When Ga at the Al position (GaAl) in α-Al<sub>2</sub>O<sub>3</sub> (charge +1, spin 1/2, about C1 symmetry, nucleus: Al with 6 O at 1.83 to 2.03 Å, 2.03 Å from the atom with the most spin) is calculated with DD-PBE0 on HSE06 geometries (remark: the isotropic part lacks core polarization), the isotropic ²⁷Al hyperfine coupling a is -8.19 MHz and the axial ²⁷Al hyperfine coupling b (A∥ = a + 2b) is 0.78 MHz.
We ran CCSD(T)//ωB97X-D3(BJ) on dissociative ionization of gaseous MoCl<sub>2</sub>(CO) to MoCl<sub>2</sub>⁺ + CO + 2e⁻ by electron impact (remark: not checked against measurements; a ground state's spin is unsure) and found that its thermochemical threshold energy at 0 K is 9.59 eV.
When orthorhombic Zr<sub>2</sub>CuSi<sub>4</sub> in Cmcm (r2SCAN structure, axes c < a < b) is calculated with PBEsol + Boltzmann transport with a constant mean free path (remark: the same calculation in r2SCAN missed its lab check; so anisotropic that a polycrystal's value can lie far from the mean), the apparent carrier density from the size of the mean Hall coefficient at 295 K is 0.928 ×10²² cm⁻³ and the Hall mobility at 295 K per nm of mean free path is 2.82 cm²/(V s).
When a free-standing (111) slab, 0.43 nm thick, of cubic RuAl in Pm-3m (5 atomic layers, both faces Al-terminated) is calculated with PBEsol on rescaled r²SCAN geometries (remark: this method missed its lab check on elements' work functions), the work function is 4.62 eV.
When the ligand transfer F* + Zn(CH3)2 → CH3* + ZnF(CH3), which hands CH3 to a top Zn atom (originally bonded to 4 F and 1 O) on fluorinated wz-ZnO(10-10), 11.9 F nm⁻² (1.34 nm² cell) is calculated with r²SCAN+rVV10 (remark: the surface is metastable, as it has a lower form), the zero-point correction to the adsorption energy before reaction is 0.02 eV.
When the gas-phase reaction InH2Me → InH + CH4 is calculated with transition-state theory on PBE0-D3(BJ) (remark: not checked against measurements), the log10 of the high-pressure rate constant in s⁻¹ (200 °C) is -11.6, the log10 of the high-pressure rate constant in s⁻¹ (300 °C) is -7.2 and the log10 of the high-pressure rate constant in s⁻¹ (400 °C) is -4.1.
When the reaction N-H* + MoF6 → N-MoF5* + HF at a full inhibitor layer of acetic acid (bound by AcOH + NH2* → C2H3O2* + NH3; 4.3 per nm²), less one molecule per cell, on amorphous Si<sub>3</sub>N<sub>4</sub> with 4.3 NH<sub>2</sub> and 4.3 NH per 100 Å² of surface (1.16 nm² cell) is calculated with HSE06-D3(BJ)//r²SCAN+rVV10 (remark: not checked against measurements; its edge-sharing tetrahedra may be unusually reactive; one patch of a glass that a learned potential made; the slab has a lower form), the transition-state energy (relative to the separated reactants) is 0.52 eV, the activation barrier (from the adsorbed state) is 1.21 eV, the shift of the transition-state energy by the inhibitor (inhibited less uninhibited surface, each at its best site) is 1.07 eV, the reaction energy (from the separated reactants to the adsorbed products) is -1.00 eV and the reaction energy (from the separated reactants to the separated products) is -0.59 eV.
We ran r²SCAN+rVV10 on the band of the antisymmetric deformation of CH3 bonded to Si (24 modes per cell) on α-cristobalite SiO<sub>2</sub>(101) surface with 2.4 trimethylsiloxy and 2.4 OH groups per nm² (1.6 nm² cell) (remark: not checked against measurements; one of several forms of this termination) and found that its infrared intensity (per cell, field normal to the surface) is 17 km/mol.
When rutile TiO2 with 1 Be for Ti and 1 O vacancy in 16 formula units (lowest arrangement found, stress-free, space group P1) is calculated with DD-PBE0 on r²SCAN+rVV10 geometries (remark: not checked against measurements; the rutile cell is partly reconstructed; the rutile cell can't hold a distortion that may lower it), the calculated band gap is 3.36 eV.
We ran PBE0-D3(BJ)/SMD//B3LYP-D4 on the aqueous reaction with reactants H<sub>2</sub>O<sub>2</sub> and GeH<sub>2</sub>(GeH<sub>3</sub>)<sub>2</sub> and products H<sub>2</sub>O and GeH(OH)(GeH<sub>3</sub>)<sub>2</sub> (undissociated molecules at 1 mol/L in pure water, no explicit solvent) (remark: checked against only a few measurements) and found that its Gibbs energy of reaction at 25 °C is -346.7 kJ/mol.
We ran DFT-HSE06 on an As dangling bond (backed by two Ga and one As) near the interface of Al2O3 on As-terminated GaAs(001) (1.6 Å into the GaAs from interface 2, the lower As-terminated (001) face of GaAs against Al2O3, total charge 0, reaction: As-H → bare As + H in a nearby bond) (remark: one path at one site in one model; a route with other bond changes is lower; the bonds that change differ from those named; not checked against measurements) and found that its forward barrier is 1.25 eV and its reverse barrier is 1.71 eV.
We ran DFT-r2SCAN on the APB on (110) in cubic GaAs in F-43m (after sliding sideways from the ideal structure, repeated every 30 Å) (remark: not checked against measurements) and found that its calculated band gap narrowing is 0.331 eV, its valence band edge relative to the perfect crystal's is 0.293 eV and its conduction band edge relative to the perfect crystal's is -0.038 eV.
When the reaction OH* + BuSH → SBu* + H2O (BuSH = butanethiol) on 4H-SiC(0001) surface with one OH group bonded to each topmost Si (0.98 nm² cell, gas at 10 Pa) is calculated with transition-state theory on r²SCAN+rVV10 (remark: this method missed its lab check on sticking probabilities; a higher saddle may lie on the way; on the hexagonally stacked one of this polytype's two terraces), the Arrhenius activation energy of the reaction from the adsorbed state (250 °C) is 3.25 eV, the log10 of the prefactor of the reaction from the adsorbed state in s⁻¹ (250 °C) is 10.5, the log10 of the rate constant of the reaction from the adsorbed state in s⁻¹ (250 °C) is -20.8, the log10 of the reverse rate constant in s⁻¹ (250 °C) is -9.8 and the log10 of the reaction probability per collision (250 °C) is -33.9.
We ran LAK on r²SCAN geometries on 3C-SiC (F-43m) with Ge on 1.56% of the Si sites (7.6×10²⁰ cm⁻³) (periodic array of neutral dopants, at the undoped r2SCAN lattice, no spin-orbit coupling) (remark: not checked against measurements) and found that its shift of the valence band edge on doping (aligned at the host's cores) is 0.007 eV, its spectral weight kept by the valence band edge is 99 %, its share of the valence band edge on Ge is 0.7 %, its shift of the conduction band edge on doping (aligned at the host's cores) is 0.010 eV, its spectral weight kept by the conduction band edge is 100 % and its share of the conduction band edge on Ge is 1.2 %.
We ran a collision-limit estimate on ωB97M(2)//PBE0-D3(BJ) on the gas-phase reaction Ta(CF3)Cl4 → TaCl4 + CF3 (remark: not checked against measurements) and found that its log10 of an upper bound on the high-pressure rate constant in s⁻¹ (200 °C) is -3.8, its log10 of an upper bound on the high-pressure rate constant in s⁻¹ (300 °C) is 0.2 and its log10 of an upper bound on the high-pressure rate constant in s⁻¹ (400 °C) is 2.9.
We ran scalar-relativistic CCSD(T) on an isolated pair of neutral Br and Te atoms (lowest electronic state found, relative to the separate atoms) (remark: not checked against measurements) and found that its interaction energy (1.2 Å apart) is 97.98 eV, its interaction energy (1.3 Å apart) is 66.18 eV, its interaction energy (1.4 Å apart) is 44.25 eV, its interaction energy (1.5 Å apart) is 29.00 eV, its interaction energy (1.6 Å apart) is 18.41 eV and its interaction energy (1.8 Å apart) is 6.171 eV.
We ran DFT-PBEsol on Ti2Cu in I4/mmm (r2SCAN structure) and found that its product ρλ of resistivity and mean free path (constant mean free path, along a) is 14.9 ×10⁻¹⁶ Ω m², its product ρλ of resistivity and mean free path (constant mean free path, along c) is 17.0 ×10⁻¹⁶ Ω m² and its product ρλ of resistivity and mean free path (constant mean free path, from the conductivity's mean over directions) is 15.6 ×10⁻¹⁶ Ω m².
We ran r²SCAN + a Boltzmann size-effect model on Ag in Fm-3m ((110) top surface, current along [1-10], single crystal with fully diffuse surfaces) and found that its thin-film resistivity at 295 K (5 nm thick) is 10.0 μΩ cm, its thin-film resistivity at 295 K (10 nm thick) is 6.20 μΩ cm and its thin-film resistivity at 295 K (20 nm thick) is 4.06 μΩ cm.
When polar Pca2₁ HfO<sub>2</sub> containing Sr on 3.12% of cation sites together with compensating O-site vacancies on 1.56% of O sites ((111) film at +1% biaxial strain, one quasi-random Hf31SrO63 cell, uniform polarization reversal through the tetragonal structure) is calculated with DFT-PBEsol (remark: not checked against measurements; the tetragonal structure is distorted), the switching barrier is 57.1 meV per formula unit, the energy of the reversed state relative to the start, with the dopants left in place is 21.7 meV per formula unit and the spontaneous polarization (half the charge switched along c) is 47.5 μC/cm².
We ran DFT-r2SCAN on an O atom (bonded to 3 In at 2.08 to 2.11 Å) in amorphous InGaZnO_x (In/Ga/Zn molar ratio 2/1/2) (defect-free, quenched sample 2) (remark: such values missed their lab check; a learned potential made the glass; the sign means little, as η is near 1) and found that its quadrupole coupling C_Q of ¹⁷O is -3.81 MHz and its field-gradient asymmetry η is 0.96.
When the gas-phase dissociative ionization e⁻ + Zn(iBu) → Zn + iBu⁺ (rearranged) + 2 e⁻ is calculated with ωB97M-V//ωB97X-D3(BJ) (remark: not checked against measurements; unsure, as CCSD(T) disagrees), the thermochemical threshold energy at 0 K is 6.86 eV.
We ran r²SCAN+rVV10 on wurtzite ZnO alloyed with Cd at 16.7% of the cation sites (stress-free, one quasi-random Zn40Cd8O48 cell) and found that its effective coordination number of Zn is 4.0, its mean bond length of Zn is 1.971 Å, its effective coordination number of Cd is 4.0, its mean bond length of Cd is 2.171 Å, its effective coordination number of O is 3.9 and its mean bond length of O is 1.990 Å.
When the Ti vacancy on Si/Ti-terminated C49 TiSi2(001) (ideal cut) is calculated with DFT-r2SCAN (remark: this method missed its lab check on pure metals' adatoms; a lower path may exist; a lower form of the defect may exist; may not be converged with the cell's size; uses lower magnetic states in which it wasn't relaxed; this ideal face wouldn't be stable in equilibrium), the activation energy of diffusion, formation plus migration (along [100], stoichiometric crystal at 300 °C) is 2.88 eV.
When an isolated Be⁰–Fe⁰ atom pair (lowest electronic state found, positive if the Fe end is positive) is calculated with scalar-relativistic r²SCAN, the dipole moment (0.35 Å apart) is 2.26 D, the dipole moment (0.4 Å apart) is 2.26 D, the dipole moment (0.45 Å apart) is 2.27 D, the dipole moment (0.5 Å apart) is 2.30 D, the dipole moment (0.6 Å apart) is 2.32 D and the dipole moment (0.7 Å apart) is 2.30 D.